* magnesium tungsten oxide Mg3WO6 (P21/c), (010) surface plane, 10.6 Å thick film: MS1 electron affinity (EA) 2.73 eV
* intermetallic ZnIn8 (I4/mmm), (100) surface plane, 9.9 Å thick film: r2SCAN (remark: doubtful: it includes the strain energy of another functional's geometry) surface formation energy 0.39 J m-2
* intermetallic Y2Pt3AuGa4 (P-4m2): r2SCAN a 4.216 Å, c 10.51 Å
* CoTeI (Pmmn): rVV10 mean density of states in a window of roughly ±0.2 eV centred on EF 0.528 states/eV per atom, shear modulus (VRH average) 20.96 GPa, E_VRH 51.80 GPa, isotropic Poisson ratio (VRH) 0.236
* zinc molybdenum fluoride ZnMoF6 (C2/m), 2D form, number of layers: 1: HSE03 valence band maximum below the vacuum level 7.61 eV
* MnRbCl2Br (I4/mcm), neutral bromine-on-manganese antisite defect, vs. pure elements, 40 atoms/cell: LDA (remark: doubtful: it includes the strain energy of another functional's geometry) formation enthalpy 2.24 eV
* calcium copper oxide CaCu2O4 (Pmna), phosphorus at the oxygen position (site 1 of 2), 1 out of 16: PBEsol total spin moment per cell 1 μB, largest on-site spin moment 0.379 μB
* intermetallic LaSc2In3 (P4/mmm), (110) surface plane, 10.2 Å thick film: PBEsol mean density of states in a window of roughly ±0.2 eV centred on EF 0.796 states/eV per atom
* lanthanum iridium cobalt silicide LaIrCoSi2 (I-4m2), manganese at the cobalt position, 1 out of 5: HSE06 mean density of states in a window of roughly ±0.4 eV centred on EF 0.322 states/eV per atom
* intermetallic CrPd5Au6 (Immm), (001) surface plane, 11.9 Å thick film: PBEsol (remark: not the ground state) mean density of states in a window of roughly ±0.2 eV centred on EF 0.787 states/eV per atom, DOS spin polarization near EF 37.46 %, largest on-site spin moment 3.336 μB
* Rb2CuAuCl2Br4 (I4/mmm), (100) surface, 7.4 Å film: r2SCAN surface formation energy 0.15 J m-2
* zinc-blende ZnTe, vanadium at the zinc position, with 12.5% vanadium: HSE06 total spin moment per cell 3 μB, largest on-site spin moment 2.590 μB
* iridium nickel germanide Ir2NiGe4 (C2/m), (110) surface plane, 10.1 Å thick film: BEEF-vdW (remark: doubtful: it includes the strain energy of another functional's geometry) surface formation energy 1.32 J m-2
* Hg2Cd2SSe3 (P3m1), (11-20) surface plane, 10.7 Å thick film: HSE06 calculated direct gap Eg,dir 1.740 eV
* intermetallic LaNi4Cu (F-43m), cadmium at the copper position, 1 out of 4: LDA mean density of states in a window of roughly ±0.4 eV centred on EF 1.008 states/eV per atom
* lithium gold sulfide LiAuS2 (C2/m), (100) surface plane, 6.7 Å thick film: AM05 valence band maximum below the vacuum level 6.02 eV
* intermetallic Fe12GaSn (P2/m): PET-OMat-S (machine-learned potential) formation energy -0.01 eV/atom
* potassium sodium gold arsenide KNa2Au3As2 (R-3m), neutral arsenic vacancy defect, 32-atom supercell: r²SCAN+rVV10 (remark: doubtful) total spin moment per cell 0.332 μB, largest on-site spin moment 0.010 μB
* Fe4Rh5Cu (P4/mmm): PBEsol polycrystalline transverse sound velocity 2.919 km/s, Debye temperature from elastic constants 414.5 K
* MnFe2Ni (I4/mmm), (100) surface, 5.2 Å film: BEEF-vdW mean density of states in a window of roughly ±0.2 eV centred on EF 1.277 states/eV per atom, DOS spin polarization near EF -30.03 %, largest on-site spin moment 3.532 μB
* MoWS2Te2 (Pm), 2D form, 2 ML: LDA (remark: doubtful) valence band maximum below the vacuum level 5.95 eV
* In5AlP6 (R3): PBEsol conduction-band effective mass 0.09 m0
* intermetallic CaAgBi (P63mc), (10-10) surface plane, 4.2 Å thick film: r²SCAN+D4 electron affinity (EA) 3.53 eV
* gold silicide Au4Si (I-42m), (110) surface plane, 15.9 Å thick film: MS0 mean density of states in a window of roughly ±0.2 eV centred on EF 0.164 states/eV per atom
* SiGe (C2), neutral germanium vacancy defect (site 3 of 3), Ge-rich environment, 30 atoms per supercell: OFR2 (remark: doubtful: it includes the strain energy of another functional's geometry) formation enthalpy 3.41 eV
* Zr4Ta4Rh (I4/mmm): HSE06 volume 19.3 Å^3/atom
* delafossite AlCuO2 (R-3m), tantalum at the copper position, with 25% tantalum: LDA+U (remark: doubtful: the moment doesn't fit the electron count, so bands are partly filled on this k-mesh) total spin moment per cell 1.677 μB, largest on-site spin moment 0.759 μB
* intermetallic BaPtCu (P-6m2), nickel at the platinum position, 1 out of 8: PBEsol mean density of states in a window of roughly ±0.4 eV centred on EF 0.469 states/eV per atom
* NaBrF2 (P63/mmc): HSE06 calculated largest energy gap near the Fermi level 3.107 eV, calculated electronic gap between occupied and empty levels 3.107 eV
* FeSi-type RuSi, lithium at the silicon position, 1 out of 16: r2SCAN (remark: doubtful) ΔE_sub 1.45 eV
* TiNb2Mo (Fm-3m), (110) surface, 9.1 Å film: PET-OMAD-S (machine-learned potential) surface formation energy 2.22 J m-2
* indium aluminum nitride In3Al2N5 (R-3m), neutral nitrogen vacancy defect (site 1 of 3), vs. pure elements, 70 atoms/cell: PBEsol formation enthalpy 2.46 eV